Computed values

crystal; space group; case; functional; remark; surface formation energy [J/m2]
SrSc2In3; P4/mmm, No. 123; (101) face, film thickness 6.9 Å; DFT (PBEsol); -; 1.0
HgGeSe; Pmn21, No. 31; (100) face, film thickness 7.8 Å; DFT (PBEsol); -; 0.3
SrPdZnGe2; I-4m2, No. 119; (100) face, film thickness 4.3 Å; DFT (PBEsol); -; 1.0
Sc3AsS2; P-3m1, No. 164; (10-10) face, film thickness 12.9 Å; r2SCAN+SOC; -; 1.3
RbInPo; Cmcm, No. 63; (001) face, film thickness 11.0 Å; r2SCAN meta-GGA; -; 0.3
Ti5Se4; I4/m; (001) surface, 3.4 Å film; PET-OMat-S (machine-learned potential); -; 1.1
Hf4C3; R-3m; (10-11) surface, 11.3 Å film; N12; doubtful: it includes the strain energy of another functional's geometry; 3.4
AuSnAs; C2; (100) surface, 10.0 Å film; r2SCAN meta-GGA; -; 0.5